| compound | space group | system | method | remark | result |
|---|---|---|---|---|---|
| zirconium nickel arsenide (ZrNi$_{4}$As$_{2}$) | P4$_{2}$/mnm, #136 | (001)-oriented surface, 5.6 Å thick film | LDA | - | density of states N(E) averaged over approximately E$_{F}$ ± 0.2 eV 0.887 states/eV per atom |
| LiPd2Cu | Fm-3m | (110) surface, 10.6 Å film | GGA-PBEsol | doubtful | density of states N(E) averaged over approximately E$_{F}$ ± 0.2 eV 0.546 states/eV per atom |
| Mo$_{2}$Co$_{2}$Ni intermetallic | I4/mmm, #139 | (110)-oriented surface, 5.5 Å thick film | LDA | - | density of states N(E) averaged over approximately E$_{F}$ ± 0.2 eV 1.508 states/eV per atom; DOS spin polarization near E$_{F}$ -47.17 %; highest spin magnetic moment among all atomic sites 1.243 μB |
| titanium sulfide (TiS$_{2}$) | P$\bar{3}$m1, #164 | - | GGA-PBE | doubtful | density of states N(E) averaged over approximately E$_{F}$ ± 0.2 eV 0.180 states/eV per atom |
| B1 HfN(001) slab | - | 4.5 Å thick film | WC | - | density of states N(E) averaged over approximately E$_{F}$ ± 0.2 eV 0.485 states/eV per atom |
| AgCuAl$_{2}$ intermetallic | P4mm, #99 | (110)-oriented surface, 4.0 Å thick film | GGA-PBEsol | doubtful | density of states N(E) averaged over approximately E$_{F}$ ± 0.2 eV 0.388 states/eV per atom |
| NaCl-type YBi(110) slab | - | 6.6 Å thick film | GGA-PBEsol | - | density of states N(E) averaged over approximately E$_{F}$ ± 0.2 eV 0.496 states/eV per atom |
| ZnSiCS | R3m | - | PBE+D4 | - | density of states N(E) averaged over approximately E$_{F}$ ± 0.2 eV 0.223 states/eV per atom; Fermi velocity averaged over the Fermi surface 3.378 10⁵ m/s |